With r2SCAN, we obtain for PuFeC2 (Amm2, no. 38) a D_calc of 10.68 g/cm³, a cohesive energy of 5.91 eV atom⁻¹ and a DOS(EF) of 0.539 per eV per atom.
Calculations on Cu2O:Na (N_Na = 10^17 cm⁻³, T_growth = 450 °C, anion share = 0.5) with VASP (PBEsol) yield an acceptor energy level of 0.145 eV.
Calculations on ZnTe, doped with 10^17.4 cm⁻³ P, grown at 420 °C with anion share 0.2 with VASP (PBEsol with hybrid band edges) (remark: in holes, at the solubility limit) yield a log10 of the doping limit in cm⁻³ of 17.36.
Calculations on the (001) facet of Pt3B (Cm, no. 8) with RPBE yield a RPBE dissociative adsorption energy of CH4 (adjacent fragments) of 0.94 eV.
Calculations on YNiAl2 (Cmcm) with r2SCAN yield a volume per atom of 18 Å3/atom.
With r2SCAN, we obtain for beta-lithium nitride (P63/mmc, no. 194) (species: Li, start: crystal) a reaction energy for loss of lithium as a solid of 0.49 eV per Li atom and a mass fraction released as Li in the first step of 39.9 %.
Calculations on interstitial H in Ba3P2 (R-3c) with the study of a defect (r²SCAN+rVV10, against HSE06's band edges) yield a formation energy of the defect with the Fermi level at mid-gap, under growth conditions that favour it of 0.99 eV.
With r2SCAN, we obtain for the (311) facet of Sc2OsIr (Fm-3m, no. 225) a specific surface energy of 2.2 J m⁻².
With r²SCAN+rVV10, we obtain for LiSc2Po2Te2 (R-3m) a D_calc of 6.27 g/cm³, an energy above the lowest-energy combination of other phases of 110 meV/atom, a cohesive energy of 3.94 eV atom⁻¹ and a DOS(EF) of 0.32 per eV per atom.
With r2SCAN, we obtain for BaLaAl4 (P6/mmm) a formation energy of -0.4 eV atom⁻¹.
In the lab, CdGa2Se2S2 (phase not stated) shows a band gap of 2.67 eV (300 K, direct, absorption). With HSE06+D3, we obtain for CdGa2Se2S2 (P21) a computed band gap of 2.9 eV.
Measurements on Hg3O2Cl2 (P21/c) find a density of 8.53 g/cm³ (monoclinic, black form). Calculations on Hg3O2Cl2 (P21/c, no. 14) with r2SCAN yield a D_calc of 8.43 g/cm³, an energy above the lowest-energy combination of other phases of 9 meV/atom and a cohesive energy of 1.96 eV atom⁻¹.